DFT results

Formula & Case & Method & Remark & Result \\
\hline
SiH$_{2}$OC(CH$_{3}$)(CHC(CH$_{3}$)(O))_ad → acac_ad + SiH$_{2}$_ad on RuSi(110) (CsCl prototype, Ru/Si termination) & acac: acetylacetonate & r²SCAN+rVV10//rev-vdW-DF2 & not checked against measurements & ΔE$_{rxn}$ (species adsorbed separately) 0.74 eV \\
Mo(110) with 3.6 F per nm² on its terrace & etch step *MoO + *F → MoOF(g) (the Mo is an adatom, and takes F from the terrace), 1.12 nm² cell & rev-vdW-DF2//r²SCAN+rVV10 & not checked against measurements & surface reaction energy before product desorption -0.28 eV; reaction energy, final state the adsorbed product in its most stable form found -0.60 eV \\
Cl-terminated Si(100)-(2×1), one Cl per surface dimer atom & reaction aniline → NHPh* + H* (by N-H scission, opening one of the surface's Si-Si bonds), simulation cell cross-section 1.18 nm² & r²SCAN+rVV10 & not checked against measurements & E(adsorbed products) − E(separated reactants), with the surface annealed 0.14 eV \\
CH$_{3}$NC(CH$_{3}$)NC* → CH$_{3}$CNCH$_{3}$* + CN* on Al/Ni-terminated NiAl(110) & - & optB88-vdW//rev-vdW-DF2 & not checked against measurements & ΔE$_{rxn}$ (species adsorbed separately) 0.13 eV \\
amorphous Al2O3 with 7.2 OH per nm² & reaction [C2F3O2]* + MoO2Cl2 → Cl* + [C2F3O2]MoO2Cl* at a full inhibitor layer of CF3COOH (bound by CF3COOH + OH* → C2O2F3* + H2O; 3.6 per nm²), less one molecule per cell,, 1.11 nm² cell & HSE06-D3(BJ)//r²SCAN+rVV10 & not checked against measurements; in the adsorbed product the ligand only bridges to the surface; one patch of a glass that a learned potential made; the slab has a lower form & ΔE$_{rxn}$ (separated reactants → adsorbed products) 0.17 eV \\
hydroxylated monoclinic ZrO$_{2}$($\bar{1}$11) with 4.5×10¹⁴ cm⁻² bridging OH groups & reaction O-H* + O-HfCl3* → (O)2HfCl2* + HCl (later ligand exchange; following O-H* + HfCl4 → O-HfCl3* + HCl; the grafted Hf is bonded to two O and one OH of the surface), periodic surface cell, 1.33 nm² & ωB97M-V//r²SCAN+rVV10 & not checked against measurements & overall reaction energy, products separated 2.27 eV; E$_{rxn}$ to the isolated products, best site sampled 2.06 eV; ΔE$_{rxn}$ (adsorbed products, before desorption) 1.71 eV; energy of desorption of the gaseous product 0.56 eV \\
methylated a-SiO$_{2}$ slab modeling SiOCH, bearing 2.8 Si-CH$_{3}$ groups and 1.4 OH groups per nm² & reaction O-H* + EtI → O-C2H5* + HI (EtI = iodoethane), simulation cell cross-section 1.45 nm² & HSE06-D3(BJ)//r²SCAN+rVV10 with a CCSD(T) cluster correction & not checked against measurements; one patch of a glass that a learned potential made; the slab may have a lower form & ΔE$_{rxn}$ (separated reactants → adsorbed products) -0.06 eV; reaction energy from the separated reactants to the separated products 0.24 eV; energy required to desorb the gaseous product 0.30 eV \\
amorphous HfO2 with 6.7 OH per nm² & reaction MoCl5 → MoCl4* + Cl* at a full inhibitor layer of ethanol (bound by EtOH + OH* → C2H5O* + H2O; 5.9 per nm²), less one molecule per cell,, 1.19 nm² cell & HSE06-D3(BJ)//r²SCAN+rVV10 & not checked against measurements; in the adsorbed product the ligand only bridges to the surface; its electronic state is in doubt; one patch of a glass that a learned potential made; other bonds change too & ΔE$_{rxn}$ (separated reactants → adsorbed products) -0.98 eV \\